| Crystal | Symmetry | Functional | Permittivity at 633 nm (ε1) | Permittivity at 633 nm (ε2) |
|---|---|---|---|---|
| Rh$_2$MgP | Cmcm | r2SCAN | 3.1 | 12 |